First-principles data

compound, symmetry, theory, result
Ta3O6N, "Cm, No. 8", r2SCAN meta-GGA, "RI for light linearly polarised in the direction θ = 23° (from z), φ = 0° (from x) 2.273; refractive index for light polarized along the b axis 2.282; RI for light linearly polarised in the direction θ = 67° (from z), φ = 180° (from x) 2.284"
intermetallic LiYGa4, "P-6m2, No. 187", HSE06+SOC, "undoped a-axis Seebeck coefficient at 300 K -11 μV/K; undoped a-axis Seebeck coefficient at 600 K -21 μV/K; undoped a-axis Seebeck coefficient at 900 K -29 μV/K; thermopower S (undoped, c direction, 300 K) -22 μV/K; thermopower S (undoped, c direction, 600 K) -36 μV/K; thermopower S (undoped, c direction, 900 K) -43 μV/K"
CaO2H2, "C2/c, No. 15", r2SCAN meta-GGA, cv at 298 K 1.09 kJ/(kg K)
praseodymium arsenide (PrAs2), "P2_1/c, No. 14", r2SCAN meta-GGA, highest longitudinal-optic (LO) polar mode frequency 231 cm^-1